DFT results

The Sc_Ti defect in TiPBr (Pmmn) (sublattice concentration 1/8) was studied in PBE+D3(BJ), where its lattice parameter along the a axis equals 3.530 angstrom, its unit cell dimension b equals 4.875 angstrom, its unit cell dimension c equals 7.612 angstrom, its ⟨d⟩ from the doped site to its 6 NNs equals 2.582 angstrom and its per-atom volume change ΔV/V0 equals 2.080 %.
The W_Mo defect in Al2Mo (P4/mmm) (sublattice concentration 1/12) was studied in PBE, where its lattice parameter along the a axis equals 4.571 angstrom, its unit cell dimension c equals 2.756 angstrom, its ⟨d⟩ from the doped site to its 10 NNs equals 2.688 angstrom and its per-atom volume change ΔV/V0 equals 0.099 %.